Simulation summary

Calculations on a Ga atom (bonded to 4 O; 3.12 Å from the defect) at an O vacancy holding one H (charge +1; as H on metal; the missing O was bonded to 3 Ga; nearest metals Ga at 1.8 Å, Ga at 2.3 Å, Ga at 3.1 Å, Zn at 3.1 Å and Ga at 3.5 Å) in a-GaZnO (Ga:Zn = 5:1) with HSE06 on r2SCAN geometries (remark: such values missed their lab check; a learned potential made the glass) yield a quadrupole coupling C_Q of ⁷¹Ga of 36.8 MHz.